[r2SCAN meta-GGA] K₂AuP (space group No. 63), Hg replacing Au, substitution level 1/8: cell length a = 9.775 Å, cell parameter along the b axis = 7.507 Å, lattice constant c = 6.118 Å, ⟨d⟩ from the doped site to its 2 NNs = 2.452 Å, change in average atomic volume = 0.035 %